Computed values

- reaction TiCp2* → Ti(Cp)* + (Cp)* on Si-terminated C49-TiSi2(021) (axes a < c < b): rev-vdW-DF2 (remark: this method puts whole depositions too far uphill; the surface itself rearranges) ΔE_r (each adsorbed species calculated separately) -0.64 eV
- NH₂-terminated α-cristobalite SiO₂(101) at 4.9 NH₂ nm⁻², etch step (*O)2SiF2 + H2O(g) → (*O)SiF2(OH) + *OH (H2O breaking the Si-O back bond; once the site has reacted with 1 HF), simulation box with 1.63 nm² in-plane area: r2SCAN+rVV10 (remark: the surface is metastable, as it has a lower form) bond length d_Si–O in the product for the bond formed in the reaction 1.61 angstrom, bond length d_O–H in the product for the bond formed in the reaction 0.97 angstrom
- hydroxylated m-HfO₂(1̄11) with 2.3 terminal and 2.3 bridging OH groups per nm², band of the Hf-O stretch of OH bonded to two Hf (mixed with the bend of OH bonded to two Hf; one mode per cell) at the reacting site after the step (O)2HfCl2* + H2O → (O)2HfCl(OH)* + HCl (earlier: HfCl4 binds at O-H and loses Cl as HCl, then the grafted group loses Cl as HCl to another O-H), computational cell 1.3 nm² in area: r2SCAN+rVV10 (remark: not checked against measurements; the product may have lower forms) I_IR per cell (E ⊥ surface) 76 km/mol
- activated complex in the gas-phase protolytic reaction between HfI₄ and H₂O₂ that yields Hf(OOH)I₃ and HI, via the spin-singlet route: ωB97X-D3(BJ) modulus of the imaginary frequency ω‡ 611 cm^-1, Hirshfeld charge of the first reactant fragment -0.03 e
- amorphous InGaO_x (In/Ga = 1/1), O atom (bonded to 2 In and 1 Ga; 3.96 Å from the defect) at an O vacancy (charge 0; the missing O was bonded to 3 Ga; nearest metals Ga at 1.4 Å, Ga at 1.9 Å, Ga at 2.3 Å, In at 3.4 Å and Ga at 3.7 Å): DFT (r2SCAN) (remark: such values missed their lab check; a learned potential made the glass) ¹⁷O quadrupole coupling constant (C_Q) 6.27 MHz, EFG asymmetry parameter η 0.21
- monoclinic ZrO2 (P21/c), F on O's site next to Sc on Zr's site, charge +1, spin 1/2, on the O site with 3 Zr at a mean 2.09 Å, about C1 symmetry, nucleus: Zr with 7 O at 2.05 to 2.24 Å, 2.19 Å from the atom with the most spin: DD-PBE0 on HSE06 geometries (remark: the isotropic part lacks core polarization) ⁹¹Zr dipolar hyperfine term T (A∥ = a_iso + 2T) 0.58 MHz
- the aqueous cleavage of the In-P bond of In(OH)2(H2O)-PH2 (a cluster model of InP) by water, no further explicit waters, etchant at 1 mol/L, hydrolysis: r2SCAN-D4/SMD//B3LYP-D4 (remark: this method missed its lab check; includes the metal's uptake of water; the metal may hold too few waters) ΔG_TS1 relative to infinitely separated reactants (transfer of 2 H), 25 °C 85.5 kJ/mol, G(intermediate) − G(separated reactants) at 25 °C (bond intact, no new metal-bound group other than water) 35.3 kJ/mol, Gibbs free energy change ΔG on going from the separated reactants to the second TS (In–P scission) at 25 °C 50.7 kJ/mol
- bulk MgO (Fm-3m), etch reaction MgO(s) + 2 HCl(g) + THF(g) → MgCl2(THF)(g) + H2O(g): rev-vdW-DF2//r2SCAN+rVV10 (remark: only r2SCAN+rVV10 has a lab check's verdict) energy of the overall reaction per atom removed 0.07 eV